Simulation summary

We ran DFT-HSE06 on TaRu$_{2}$Co (Pmm2) and found that its atomic volume is 13.5 Å3/atom.

When Sc$_{5}$GeS$_{4}$ (I4/m) is calculated with DFT-PBEsol, the atomic volume is 17.7 Å3/atom.